Calculated properties

tetragonal NbNi₂Al₅ in No. 139 by MACE-MPA-0 (machine-learned potential) -> enthalpy of formation -0.52 eV atom⁻¹
tetragonal Hf₃RuCu₂ in No. 123 by optB88-vdW (remark: doubtful: it includes the strain energy of another functional's geometry) -> enthalpy of formation -0.35 eV atom⁻¹
tetragonal Cd₂OTe in No. 122 by r²SCAN -> enthalpy of formation -0.79 eV atom⁻¹
tetragonal PtAu₈ in No. 139 by MACE-MPA-0 (machine-learned potential) -> enthalpy of formation 0.01 eV atom⁻¹
AgGeSeS2 in C2/m by PET-OMat-S (machine-learned potential) (remark: doubtful: it includes the strain energy of another functional's geometry) -> enthalpy of formation -0.14 eV atom⁻¹
Zr4Co3RuSi4 in P-1 by SevenNet-l3i5 (machine-learned potential) -> enthalpy of formation -0.82 eV atom⁻¹
Cu4Ni in I4/m by rev-vdW-DF2 (remark: doubtful: it includes the strain energy of another functional's geometry) -> enthalpy of formation 0.01 eV atom⁻¹
tetragonal Ti₆NbMoCo₄ in No. 139 by AM05 -> enthalpy of formation -0.27 eV atom⁻¹
MgAgCl3 in R-3 by r²SCAN -> enthalpy of formation -1.54 eV atom⁻¹
monoclinic Cs₃GaP₂ in No. 14 by revTPSS (remark: doubtful: it includes the strain energy of another functional's geometry) -> enthalpy of formation -0.47 eV atom⁻¹
orthorhombic Mo₂Co₃RhCu₂ in No. 21 by LDA (remark: doubtful: it includes the strain energy of another functional's geometry) -> enthalpy of formation 0.00 eV atom⁻¹
Mg2ZnCd2HgTe6 in Cm by PET-OMat-S+D3(BJ) (machine-learned potential) -> enthalpy of formation -0.45 eV atom⁻¹